DFT results

- Pb2Ge2PAs3 (C2): HSE06 hybrid DFT volume 26 Å³/atom
- rhombohedral ZrS₂ (zirconium disulphide) (R3̄m), -1% isotropic strain within the (0001) plane: MACE-MPA-0+D3(BJ) (machine-learned potential) volume 22 Å³/atom
- monoclinic Sr₂CaPbTe₄ (P2/m), +1% axial strain in the [001] direction: MACE-MPA-0 (machine-learned potential) volume 36 Å³/atom
- tetragonal Cs₂SrMnI₂Br₄ (I4/mmm): MACE-MPA-0 (machine-learned potential) volume 41 Å³/atom
- orthorhombic Nb₄PdAg (Cmmm): GGA-PBEsol volume 17 Å³/atom
- trigonal YTlPbI₆ (P312): r²SCAN+SOC volume 47 Å³/atom
- orthorhombic SnZn₄S₅ (Imm2): r2SCAN meta-GGA volume 22 Å³/atom
- ZrAu (P4/mmm): PBEsol+SOC volume 19 Å³/atom
- Gd2MnNi2 (Immm): MACE-MPA-0 (machine-learned potential) (remark: doubtful: it relaxed to a cell whose proportions differ from the given one's by over 8%) volume 19 Å³/atom
- cubic NiIn₂ (Fm3̄m): GGA-PBEsol volume 19 Å³/atom
- tetragonal CaZnGa₂Al (I4̄m2), +3% isotropic strain within the (001) plane: GGA-PBEsol volume 20 Å³/atom
- orthorhombic K₂Pt₃Se₄ (Fmmm): r²SCAN0 volume 26 Å³/atom
- cubic KLi₃TiS₄ (P4̄3m): PET-MAD-S 1.6+D3(BJ) (machine-learned potential) volume 25 Å³/atom
- Hg2Zn2Se3Te (Cm), +2.4% biaxial strain in the (001) plane: GGA-PBEsol volume 27 Å³/atom
- trigonal HfMo₄Se₉Te (P3m1): optB88-vdW volume 22 Å³/atom
- rhombohedral Sc₂SeTe₂ (R3̄m): rVV10 volume 28 Å³/atom
- tetragonal Ti₄RhCu₃ (P4mm): MACE-MPA-0 (machine-learned potential) volume 15 Å³/atom
- Y3InO (Pm-3m): HSE06 hybrid DFT volume 22 Å³/atom
- NaP3 (I4/mcm): DFT-LDA volume 22 Å³/atom
- Li2Mg2AsP (P-4m2), 1 + 1 superlattice: rSCAN volume 19 Å³/atom
- CaO2 (Cmcm): HSE06 hybrid DFT volume 14 Å³/atom
- Ca4Mg2BiAsSb2 (Pm): HSE06 hybrid DFT volume 29 Å³/atom
- hexagonal Li₆PN (P6̄m2), periodic 1/1 multilayer: PET-OMat-S+D3(BJ) (machine-learned potential) volume 11 Å³/atom
- hexagonal W₂TiMoTe₈ (P6̄m2): r²SCAN+rVV10 volume 26 Å³/atom